Calculated properties

Crystal & Symmetry & Case & Theory & Remark & Result \\
\hline
bare Cu(111) & - & F atom (bonded to 3 Cu of the surface; one of 3 alike) of reacted BrF3 (split into Br (on Cu) and 3 × F (on Cu)), coverage 1.14 per nm² & r²SCAN ΔSCF on r²SCAN+rVV10 geometries & its lab check passed, but had no case like this; other products may be lower & F 1s XPS peak position on a Fermi-referenced binding-energy scale calibrated with one measured line 683.04 eV \\
Ruddlesden-Popper Sr2TiO4 with 2 Ba for Sr in 4 formula units & - & lowest arrangement found, stress-free, space group Pmma, the ideal Ruddlesden-Popper cell's axes a ≤ b, single domain at 0 K and fixed strain & PBEsol & the same calculation in r2SCAN+rVV10 missed its lab check & Tr(ε_static)/3 102; static ε_r (E ∥ a) 142; static permittivity ε_b 142; c-axis static κ 21.4 \\
gaseous RuClBr3 & - & name: tribromochlororuthenium & PBE0-D3(BJ)//ωB97X-D3(BJ) & not checked against measurements & first vertical ionization energy 9.03 eV; ionization energy (adiabatic) 9.01 eV; vertical electron affinity 2.96 eV \\
L12 Al3Lu(111) with a flat, clean surface & - & in-plane cell area 120 Å² & LAK + Boltzmann transport & the same calculation in r2SCAN missed its lab check on pure metals & 1 − p, with p the Fuchs specularity parameter (0 for specular reflection) 0.643; slope of film resistivity versus inverse thickness per surface, thick-film limit 14.22 μΩ cm nm; degree of diffuse electron scattering 1 - p without relaxation (0 when purely specular) 0.665; Δρ·d per surface, thick-film limit, p = 0 22.10 μΩ cm nm \\
gaseous Ru(OH)3⁻ & - & singlet, anion of: trihydroxoruthenium & ωB97M-V//ωB97X-D3(BJ) & a ground state's spin is unsure & triplet energy relative to the singlet (without ZPE) 0.01 eV; singlet → quintet electronic energy change ΔE 0.25 eV \\
β-silicon nitride & - & Ba on the Si site & r2SCAN & - & r_min(Ba–N), charge state q = -1 2.44 Å; displacement of Ba from the lattice site in charge state -1 2.27 Å; r_min(Ba–N), charge state q = -2 2.43 Å; displacement of Ba from the lattice site in charge state -2 2.26 Å \\
fluorinated monoclinic ZrO₂(001) with 7.5 bridging F/nm², after adsorption of 3.7 HF/nm² & - & removal of one surface atom as ZrF4(g), surface area of 1.07 nm² per cell & rev-vdW-DF2//r²SCAN+rVV10 & not checked against measurements; an upper bound & energy cost of removal at the easiest site found, with any ligands abstracted from the surface 4.37 eV \\
wurtzite GaN carrying Mg on the cation sublattice at 8.33% site occupancy and O on the anion sublattice at 8.33% site occupancy & - & stress-free, single Ga₄₄Mg₄N₄₄O₄ special quasirandom structure, collective polarization reversal through the hexagonal-BN-like intermediate & PBEsol & not checked against measurements & energy barrier for polarization reversal 393.9 meV per formula unit; relative energy of the reversed state (initial state = 0, dopants not redistributed) 0.2 meV per formula unit \\
gas-phase dissociative electron attachment e⁻ + SiMe2(OSiH3) → SiMe2 + SiH3O⁻ & - & - & r²SCAN-D4//ωB97X-D3(BJ) & not checked against measurements & thermochemical threshold at 0 K 1.58 eV \\
magnesium plumbide (Mg₂Pb) & Pnma, orthorhombic & after r2SCAN structural relaxation, unit cell with b < a < c & LAK + Boltzmann transport with a constant relaxation time & the same calculation in r2SCAN missed its lab check on Hall coefficients for a constant mean free path; a component's sign depends on the scattering that is assumed & 295 K ordinary Hall coeff. (low field, B along a, − for electrons, + for holes) -3.12 ×10⁻¹⁰ m³/C; ordinary low-field Hall coefficient R_H for B ∥ b at 295 K (negative for electrons) -15.1 ×10⁻¹⁰ m³/C; low-field ordinary Hall coefficient R_H at 295 K for B ∥ c -4.81 ×10⁻¹⁰ m³/C; ordinary ⟨R_H⟩ (295 K, B → 0, orientation average) -7.69 ×10⁻¹⁰ m³/C \\
*CHNH₂ → *CHNH + *H on theta-CuAl₂(001) (Al-terminated) & - & - & optB88-vdW//rev-vdW-DF2 & not checked against measurements & ΔE_r (each adsorbed species calculated separately) 0.32 eV \\
elementary step CHCCCHCC* + * → CCCHCC* + CH* on Ru(101̄1) & - & - & rev-vdW-DF2 & not checked against measurements & ΔE_r (each adsorbed species calculated separately) -0.54 eV \\